We ran DFT-r2SCAN on ordered V₆Mo₀.₅W₀.₅Mn [I4/mmm] and found that its density of states within about 0.4 eV of the Fermi level is 1.192 states/eV per atom and its energy of mixing from V6MoMn and V6WMn in the P4/mmm structure is -0.304 meV/atom.
When Ca2RhF8 [C2/m] is calculated with DFT-PBEsol, the volume is 13.3 Å³/atom.
We ran DFT-r2SCAN on Ta_Hf× in a sheet of hafnium zirconium tantalum selenide (HfZrTaSe₆) (36-atom cell) and found that its work function is 5.15 eV.
We ran DFT-r2SCAN on intermetallic LaZrPd₂ [P4/mmm] and found that its density of states within about 0.2 eV of the Fermi level is 0.825 states/eV per atom and its mean Fermi velocity is 4.240 10⁵ m/s.